* reaction AlH(Me-amd)* → Al(Me-amd)* + H* on Al/Cu-terminated η2-CuAl(001) (axes b < c < a), Me-amd: N,N'-dimethylacetamidinate: rev-vdW-DF2 (remark: this method missed its lab check; the barrier may be too low, as DFT didn't follow the whole path) barrier height from the adsorbed reactant to the transition state 1.37 eV
* reaction Hf(NH3)CpCl2* → HfCpCl2* + NH3* on Hf/N-terminated HfN(100): rev-vdW-DF2 (remark: this method missed its lab check) barrier height from the adsorbed reactant to the transition state 0.14 eV
* CH2CHC* → CHCHC* + H* step on the (101) face of Al/Cu-terminated θ-CuAl2: optB88-vdW//rev-vdW-DF2 (remark: the same calculation in rev-vdW-DF2 missed its lab check; the surface itself rearranges) barrier height from the adsorbed reactant to the transition state 1.21 eV
* surface step AlH(CH3)2(ads) → AlH(CH3)(ads) + CH3(ads) on Al/Ni-terminated NiAl(110) with a preadsorbed Cp coverage of 3.7 nm⁻², slab area 1.64 × 10⁻¹⁴ cm² per cell: optB88-vdW//rev-vdW-DF2 (remark: the same calculation in rev-vdW-DF2 missed its lab check on clean surfaces' barriers; the layer rearranges into a higher form than its reference, and a lower one may exist; the barrier may be far too high, as the path may not begin at the reactant's lowest pose) barrier height from the adsorbed reactant to the transition state 0.69 eV
* reaction SiCl4* → SiCl3* + Cl* on Si-terminated IrSi(011) (axes b < a < c) precovered with 7.6 Cl per nm², slab area 1.57 × 10⁻¹⁴ cm² per cell: rev-vdW-DF2 (remark: this method missed its lab check on clean surfaces' barriers; the barrier may be too high, as the path starts above the reactants' lowest state; the layer rearranges into a higher form than its reference, and a lower one may exist) barrier height from the adsorbed reactant to the transition state 2.54 eV, transition-state level on the energy profile, with the gas-phase reactant as zero 2.21 eV, TS energy shift, covered minus clean surface, gas-referenced 1.85 eV
* the reaction Hf(CH3)Cp2* → Hf(CH3)(Cp)* + (Cp)* on Si-terminated HfSi(210) (axes b < c < a): optB88-vdW//rev-vdW-DF2 (remark: the same calculation in rev-vdW-DF2 missed its lab check) barrier height from the adsorbed reactant to the transition state 0.26 eV
* CH3C(CH3)NCHCH2(a) → CH3C(CH3)NCHCH(a) + H(a) on the Al-terminated (10-11) face of Ni2Al3: r²SCAN+rVV10//rev-vdW-DF2 (remark: the same calculation in rev-vdW-DF2 missed its lab check) barrier height from the adsorbed reactant to the transition state 1.46 eV, transition-state level on the energy profile, with the gas-phase reactant as zero -1.60 eV
* reaction Co(iPr-dad)2* → Co(CH3CH(CH3)NCHCNCH(CH3)CH3)(iPr-dad)* + H* on Co/Si-terminated CoSi(100) precovered with 20.5 Co per nm², 1.56 nm² cell, iPr-dad: 1,4-diisopropyl-1,4-diazabutadiene: rev-vdW-DF2 (remark: this method missed its lab check on clean surfaces' barriers; the surface itself rearranges; DFT didn't follow the whole path) barrier height from the adsorbed reactant to the transition state 0.60 eV, transition-state level on the energy profile, with the gas-phase reactant as zero -3.98 eV
* reaction Si2H6* → 2 SiH3* on Rh(111) precovered with 2.5 Me-amd per nm², 1.57 nm² cell, Me-amd: N,N'-dimethylacetamidinate: rev-vdW-DF2 (remark: this method missed its lab check on clean surfaces' barriers; it may split as it lands; the path may rise further; only an estimate, as no saddle converged; further bonds break past the saddle) barrier height from the adsorbed reactant to the transition state 0.04 eV
* reaction Ru(C2H5)(Cp)* → Ru(Cp)* + C2H5* on Ru(10-11): optB88-vdW//rev-vdW-DF2 (remark: the same calculation in rev-vdW-DF2 missed its lab check; an adsorbate's ring lies on the surface, and has nearly left its metal; the barrier may be too low, as DFT didn't follow the whole path; the barrier may be far too high, as the path may not begin at the reactant's lowest pose) barrier height from the adsorbed reactant to the transition state 0.58 eV
* the reaction Sc(Me-amd)Cp2* → ScCp2* + Me-amd* on Al/Sc-terminated Al3Sc(111) precovered with 2.0 Me-amd per nm², 2.03 nm² cell, Me-amd: N,N'-dimethylacetamidinate: RPBE//rev-vdW-DF2 (remark: the reactant is unbound in this method, so this means little) barrier height from the adsorbed reactant to the transition state 4.09 eV
* the reaction Ru(C6H6)(chd)* → Ru(cyclo[CH2CHCHCHCHCH])(C6H6)* + H* on Al-terminated RuAl(100) precovered with 22.3 Ru per nm², 1.61 nm² cell, chd: 1,3-cyclohexadiene: RPBE//rev-vdW-DF2 (remark: the surface itself rearranges; an adsorbate's ring lies on the surface, and has nearly left its metal; it may split as it lands; the barrier may be far too high, as the path may not begin at the reactant's lowest pose; the saddle has no imaginary mode on a rigid slab; the program warned about an electronic state; the search may have missed a lower arrangement of the layer; DFT didn't follow the whole path) barrier height from the adsorbed reactant to the transition state 1.39 eV
* reaction Ni(iPr-dad)2* → Ni(iPr-dad)* + iPr-dad* on Ni/Si-terminated NiSi(111) precovered with 1.3 N(CH3)2 per nm², 1.54 nm² cell, iPr-dad: 1,4-diisopropyl-1,4-diazabutadiene: optB88-vdW//rev-vdW-DF2 (remark: the same calculation in rev-vdW-DF2 missed its lab check on clean surfaces' barriers; the barrier may be too high, as the path starts above the reactants' lowest state; DFT didn't follow the whole path) barrier height from the adsorbed reactant to the transition state 0.78 eV
* CH4* → CH3* + H* step on an Mo(321) surface pre-dosed with 7.2 CH3 per nm², slab area 1.11 × 10⁻¹⁴ cm² per cell: optB88-vdW//rev-vdW-DF2 (remark: the same calculation in rev-vdW-DF2 missed its lab check on clean surfaces' barriers; the search may have missed a lower arrangement of the layer) barrier height from the adsorbed reactant to the transition state 1.16 eV, reverse activation energy relative to the separately adsorbed products 1.42 eV, transition-state level on the energy profile, with the gas-phase reactant as zero 0.89 eV, TS energy shift, covered minus clean surface, gas-referenced 0.52 eV
* reaction Ir(MeCp)(chd)* → Ir(MeCp)* + chd* on Ir(111) precovered with 5.6 NH per nm², 1.61 nm² cell, chd: 1,3-cyclohexadiene: RPBE//rev-vdW-DF2 (remark: the layer has a lower arrangement that the search missed; the search may have missed a lower arrangement of the layer; a lower path, on which other bonds change too, may exist; DFT didn't follow the whole path; the reactant is unbound in this method, so this means little) barrier height from the adsorbed reactant to the transition state 2.35 eV
* reaction SiHCl3* → SiHCl2* + Cl* on Si-terminated tetragonal MoSi2(112) precovered with 4.0 PF3 per nm², slab area 1.24 × 10⁻¹⁴ cm² per cell: optB88-vdW//rev-vdW-DF2 (remark: the same calculation in rev-vdW-DF2 missed its lab check on clean surfaces' barriers; an adsorbed state may be short-lived; the layer has a lower arrangement that the search missed; the search may have missed a lower arrangement of the layer; only an estimate, as no saddle converged) barrier height from the adsorbed reactant to the transition state 0.69 eV
* elementary step Si2Cl6(ads) → SiCl2SiCl3(ads) + Cl(ads) on Ni-terminated δ-Ni2Si(100) (cell axes b < a < c) at Ni precoverage of 22.9 nm⁻², slab area 1.05 × 10⁻¹⁴ cm² per cell: rev-vdW-DF2 (remark: this method missed its lab check on clean surfaces' barriers; the saddle is mainly another motion than the bond's breaking) barrier height from the adsorbed reactant to the transition state 0.02 eV, transition-state level on the energy profile, with the gas-phase reactant as zero -1.18 eV
* the reaction SiH2Cl2* → SiH2Cl* + Cl* on Si-terminated C54-TiSi2(111) precovered with 3.9 (Cp) per nm², 1.82 nm² cell: RPBE//rev-vdW-DF2 (remark: the layer has a lower arrangement that the search missed; the barrier may be too high, as the path starts above the reactants' lowest state; only an estimate, as no saddle converged; further bonds break past the saddle; the reactant is unbound in this method, so this means little) barrier height from the adsorbed reactant to the transition state 1.43 eV
* the reaction Al(N(CH3)2)(C2H5)* → Al(N(CH3)2)* + C2H5* on Al-terminated D023-ZrAl3(110): r²SCAN+rVV10//rev-vdW-DF2 (remark: the same calculation in rev-vdW-DF2 missed its lab check) barrier height from the adsorbed reactant to the transition state 0.79 eV
* acetylacetonate dissociation into CH3C(O)CC(CH3)O and H on the Co/Si-terminated (110) surface of CoSi2, acac: acetylacetonate: RPBE//rev-vdW-DF2 barrier height from the adsorbed reactant to the transition state 0.73 eV
* decomposition of HI* to H* and I* on Si-terminated ZrSi2(021) (c < a < b): optB88-vdW//rev-vdW-DF2 (remark: the same calculation in rev-vdW-DF2 missed its lab check; the saddle is mainly another motion than the bond's breaking) barrier height from the adsorbed reactant to the transition state 0.17 eV, transition-state level on the energy profile, with the gas-phase reactant as zero -0.33 eV
* the reaction Ta(CH3)(NH3)Cl2* → Ta(CH3)(NH2)Cl2* + H* on N-terminated ε-TaN(10-11): RPBE//rev-vdW-DF2 barrier height from the adsorbed reactant to the transition state 0.98 eV
* the reaction TiCpCl3* → TiCpCl2* + Cl* on Al-terminated Al3Ti(110) precovered with 5.0 C2H5 per nm², 1.4 nm² cell: RPBE//rev-vdW-DF2 (remark: the program warned about an electronic state; the layer rearranges into a higher form than its reference, and a lower one may exist; the reactant is unbound in this method, so this means little) barrier height from the adsorbed reactant to the transition state 1.31 eV
* elementary step CH2CH* → CH2* + CH* on Ti5Si3(0001) with mixed Si/Ti termination: r²SCAN+rVV10//rev-vdW-DF2 (remark: the same calculation in rev-vdW-DF2 missed its lab check; run without spin, with rev-vdW-DF2's change with spin added; the program warned about an electronic state) barrier height from the adsorbed reactant to the transition state 1.10 eV
* reaction SiH3CH3* → CH3* + SiH3* on Si-terminated MnP-type RhSi(011) (axes b < a < c) precovered with 10.1 F per nm², slab area 1.58 × 10⁻¹⁴ cm² per cell: RPBE//rev-vdW-DF2 (remark: the surface itself rearranges; the layer rearranges into a lower form than its reference; the layer has a lower arrangement that the search missed; the saddle has no imaginary mode on a rigid slab; counts from the reactant's rearranged layer; the top may be too high, as its layer is in a higher form than the reactant's; may include a further rebuilding of the surface; the reactant is unbound in this method, so this means little) barrier height from the adsorbed reactant to the transition state 1.97 eV
* CCHCHCHCO* dissociation to CCHCHCHC* + O* at the (111) surface of platinum: r²SCAN+rVV10//rev-vdW-DF2 (remark: the same calculation in rev-vdW-DF2 missed its lab check) barrier height from the adsorbed reactant to the transition state 2.38 eV
* SiHOC(CF3)(CHC(CF3)(O))(ads) → SiOC(CF3)(CHC(CF3)(O))(ads) + H(ads) on Cu(111): optB88-vdW//rev-vdW-DF2 (remark: the same calculation in rev-vdW-DF2 missed its lab check; a lower path, on which other bonds change too, may exist) barrier height from the adsorbed reactant to the transition state 0.72 eV
* the reaction CH3C(C)C(C)CH3* → 2 CH3CC* on Ru/Si-terminated CsCl-type RuSi(110) precovered with 14.4 Si per nm², 0.97 nm² cell: rev-vdW-DF2 (remark: this method missed its lab check on clean surfaces' barriers; the surface itself rearranges; the layer rearranges into a higher form than its reference, and a lower one may exist; the barrier may be too low, as DFT didn't follow the whole path) barrier height from the adsorbed reactant to the transition state 3.40 eV
* SiBr3I(a) → SiBr3(a) + I(a) on the Si-terminated (110) face of Mo5Si3: r²SCAN+rVV10//rev-vdW-DF2 (remark: the same calculation in rev-vdW-DF2 missed its lab check; DFT didn't follow the whole path) barrier height from the adsorbed reactant to the transition state 0.18 eV, transition-state level on the energy profile, with the gas-phase reactant as zero -0.59 eV
* reaction TiBr4* → TiBr3* + Br* on Al-terminated γ-TiAl(110) precovered with 8.8 H per nm², slab area 1.37 × 10⁻¹⁴ cm² per cell: r²SCAN+rVV10//rev-vdW-DF2 (remark: the same calculation in rev-vdW-DF2 missed its lab check on clean surfaces' barriers; the energy of spin polarization is rev-vdW-DF2's; the slab's lower magnetic state isn't used) barrier height from the adsorbed reactant to the transition state 0.52 eV, transition-state level on the energy profile, with the gas-phase reactant as zero -2.07 eV, TS energy shift, covered minus clean surface, gas-referenced 0.05 eV
* reaction Ti(CH3)2(Cp)* → Ti(CH3)2* + (Cp)* on Si-terminated TiSi(210) (axes b < c < a): r²SCAN+rVV10//rev-vdW-DF2 (remark: the same calculation in rev-vdW-DF2 missed its lab check; DFT didn't follow the whole path) barrier height from the adsorbed reactant to the transition state 1.36 eV